DFT results

Formula, Case, Functional, Remark, Initial-state Bader charge of W (no core hole) [e], "Q_Bader of W (final state, incl. core-hole charge) [e]"
adsorbate-free W(110), "surface W atom (bonded to 10 W, and to Ti of the adsorbate; 0.1 Å below the adsorbate-free surface's top heavy atom; W-W 2.63 to 3.27 Å, W-adsorbate Ti 3.26 Å) beside the adsorbed product of the step Ti(NMe2)4 → Ti(NMe2)3* + NMe2*, coverage 0.88 per nm²", r2SCAN on r2SCAN+rVV10 geometries, the product may have lower forms, -0.13, -0.71